Zr(CH3C(CH2)CH3)CpCl2 adsorbed on Al-terminated D023-ZrAl3(110) | rev-vdW-DF2 (remark: a bond is so stretched that an adsorbate may be little more than its pieces; some starts fell apart, so it may be short-lived) | d_min(Zr–Al), adsorbate Zr to surface Al 3.01 Å | d_min(C–Al), adsorbate C to surface Al 2.03 Å | d_min(H–Zr), adsorbate H to surface Zr 2.23 Å | d_min(Cl–Al), adsorbate Cl to surface Al 2.30 Å | d(Zr–H) in the adsorbate 2.18 Å | d(C–H) in the adsorbate 1.15 Å